Simulation summary

1. AgGeNaS₃ (space group No. 9): r2SCAN+rVV10 computed lowest direct bandgap 2.07 eV
2. ordered GeTe₀.₂₅Se₀.₇₅ (space group No. 160): DFT-HSE06 computed lowest direct bandgap 0.39 eV
3. Ba3GeO5 (space group P4/ncc): DFT-HSE06 computed lowest direct bandgap 4.73 eV, computed SOC-corrected band gap 4.72 eV, mass density 5.89 g/cm³, E_compound − E_competing phases -7 meV atom⁻¹; vs measured: Ba3GeO5 (tetragonal): density 5.79 g/cm³
4. CaCd₂FHHg₂O₅ (space group No. 12): DFT-HSE06 computed lowest direct bandgap 2.48 eV